Calculated properties

Crystal; Symmetry; Method; Largest paramagnetic-state d-shell local moment at long times [μ_B]; Largest instantaneous d-shell magnetic moment [μ_B]; Mass enhancement factor
Nb4Al3; I4/mmm; PBEsol+DMFT; 0.126; 1.748; 1.098